Simulation summary

V3Rh2 [I4/mmm]; r2SCAN; cell volume per atom: 13.5 Å3/atom
BaAl5 [P6/mmm], (21-32) surface; PBEsol; surface energy per unit area: 0.89 J/m²
Ta24W7Fe [Fm-3m]; r2SCAN; magnetisation μ0M: 0.00 T; Fermi-level spin polarization magnitude: 0.00 %
ordered Mg0.2Zn0.8S [P3m1]; r2SCAN; r2SCAN high-frequency relative permittivity: 5.03
Y2Co17 [R-3m], neutral Y-site vacancy (V_Y); r2SCAN; vacancy-induced change in total magnetic moment: 2.04 Bohr magnetons
Cu2CdGeTe2S2 [C2], interstitial Zn; the study of a defect (r2SCAN, against HSE06's band edges); defect formation energy at mid-gap under the most favorable growth conditions: 2.40 eV; formation energy of the interstitial with the Fermi level at midgap, referenced to the pure element: 1.15 eV
rocksalt CaTe [Fm-3m]; r2SCAN+rVV10; formation energy from the elements: -1.93 eV per atom [measured: formation enthalpy = -263.6 kJ/mol (B1, 298.15 K)]
HgZn2Te2Se [Cmc21]; an optimally tuned hybrid (PBE-based, with a spin-orbit correction); theoretical difference between the minimum direct gap and the fundamental gap with the optimally tuned hybrid functional: 0.00 eV
In15ReSe16S8 [P1]; r2SCANh; net magnetization: 0.00 μB per atom
half-Heusler LiMgP [F-43m], (211) surface; r2SCAN; surface energy per unit area: 1.05 J/m²
Li2MgIr [P-43m]; r2SCAN; modulus of elasticity in shear: 31 GPa; E-modulus: 80 GPa
PtS [P42/m], Ni in an interstitial position (Ni_i); r2SCAN, against HSE06's band edges; EC − ED: 0.32 eV; deepest defect transition level, from the nearer of the VBM and CBM: 0.32 eV
RbAgHfTe3 [P21/m]; r2SCAN+rVV10 (remark: another defect is cheaper); energy cost of the most favourable interchange of two atoms of different species: 1.68 eV
Bi4As2Se3 [P-3m1]; r2SCAN; modulus of elasticity in shear: 20 GPa; E-modulus: 50 GPa
CdInPS [R3m]; r2SCAN+rVV10; volumetric mass density: 4.77 g cm⁻³; formation energy with respect to competing phases: 11 meV/atom; cohesive energy of the solid: 3.20 eV per atom
LaAl2Ge2 [P-3m1], (10-13) surface; r2SCAN+rVV10; work function: 4.08 eV
Nb2InC MAX phase, (10-10) surface; the study of adsorption in HSE06 (starting from r2SCAN's structures); ΔE_O* (HSE06): -1.193 eV
HfTa3Si2 [Fmm2], (110) surface; r2SCAN; work function: 3.93 eV
Pd48GaP15 [Cm]; r2SCAN; cell volume per atom: 14.7 Å3/atom
Ag2ZrTeO6 [R-3]; HSE06; theoretical lowest direct bandgap: 3.65 eV; theoretical energy gap including spin-orbit interaction: 3.49 eV; volumetric mass density: 7.18 g cm⁻³; formation energy with respect to competing phases: 10 meV/atom
Cs2HfO3 [Cmcm]; HSE06; theoretical lowest direct bandgap: 5.53 eV
In3Te2 [R-3m], (01-15) surface; RPBE (remark: relaxed again to a volume 10% larger than its try's); RPBE Ead(OH): 0.15 eV; RPBE Ead(OOH): 3.55 eV; E_ads(OH) − E_ads(OOH) (RPBE): -3.405 eV
RuPt7 [Fm-3m]; LDA; net magnetization: 0.00 μB per atom
NiAs-type VP, NM calculation; r2SCAN; formation energy from the elements: -0.89 eV per atom [measured: VP (P63/mmc): formation enthalpy = -255.2 kJ/mol (298 K)]
Cd3Zn2TeSe4 [C2]; r2SCAN; cell volume per atom: 27.3 Å3/atom
ZnGa2SiN4 [I-42m], neutral N-site vacancy (V_N), μ_N at the N-rich limit; r2SCAN; formation energy E_f: 4.70 eV
Sc7SiS5 [Cmcm]; r2SCAN; formation energy from the elements: -1.78 eV per atom
Zr3O [R32], (0001) surface; r2SCAN; surface energy per unit area: 1.94 J/m²
AgZn2AlS4 [I-42m]; HSE06; theoretical lowest direct bandgap: 3.14 eV
CuMg2AlSe4 [I-4]; HSE06; theoretical lowest direct bandgap: 2.70 eV; theoretical energy gap including spin-orbit interaction: 2.63 eV
TiW8 [R-3]; r2SCAN; cell volume per atom: 15.8 Å3/atom
Ba3Nb4O12 [Im-3m], (100) surface; PET-MAD, on structures that it relaxed and DFT didn't (remark: on the Ba3O4 side of (100), O next to Ba, H to O); H2O dissociation final-state energy EFS (adjacent fragments, ML potential energies and geometries): -0.90 eV